Computed values

We ran r²SCAN on Lu4N2S3 (Pnnm) and found that its formation energy is -2.13 eV per atom.
We ran r²SCAN on TlCrBr<sub>3</sub> (C2/c, No. 15) and found that its formation energy is -1.00 eV per atom.